First-principles data

LiSeO4 (space group P-1, #2); DFT (PBEsol); lowest optical phonon at the zone centre (negative if imaginary): 91.92 cm⁻¹; mean electronic relative permittivity: 2.983; long-wavelength refractive index (mean over directions): 1.727
CoPdPt6Ni6 (space group Cm, #8); MACE-MPA-0 (machine-learned potential); lowest optical phonon at the zone centre (negative if imaginary): 41.20 cm⁻¹
Mg3BN3 (space group P4/mmm), +1.5% biaxial strain in the (100) plane, other dimensions held; SOGGA11; lowest optical phonon at the zone centre (negative if imaginary): 141.2 cm⁻¹
C2H7ClN4O5 (space group P21/c, #14); HSE06+D3(BJ); lowest optical phonon at the zone centre (negative if imaginary): 48.61 cm⁻¹